formula & symmetry & functional & remark & maximum zone-center phonon frequency (no LO-TO splitting) [1/cm] \\
\hline
Zr4CN & Cmmm & PET-MAD-S 1.6 (machine-learned potential) & without LO-TO splitting & 560 \\
Bi2Sb2SeTe5 & C2/m & PET-MAD-S 1.6+D3(BJ) (machine-learned potential) & without LO-TO splitting & 171 \\
SnSiO4 & C2221 & DFT-PBEsol & without LO-TO splitting & 1037 \\
In2Ga2AlP5 & R3m & DFT-PBE & without LO-TO splitting & 434 \\
HfTi2N3 & I4/mmm & PET-MAD-S 1.6 (machine-learned potential) & without LO-TO splitting & 576 \\
K4PtPd & R-3m & PET-MAD-S 1.6 (machine-learned potential) & without LO-TO splitting & 123 \\
FePd & R-3m & DFT-PBE & without LO-TO splitting & 231 \\
MnCoPdNi & Pmm2 & SevenNet-0 (machine-learned potential) & without LO-TO splitting & 225 \\
HfZrN2 & P-6m2 & DFT-PBE & without LO-TO splitting & 631 \\
In2GaAl2Sb5 & Imm2 & DFT-PBE & without LO-TO splitting & 298 \\
Bi3Se2S & P-3m1 & MACE-MPA-0 (machine-learned potential) & without LO-TO splitting & 150 \\
Cu2ClBr & Pmc21 & DFT-PBEsol & without LO-TO splitting & 250 \\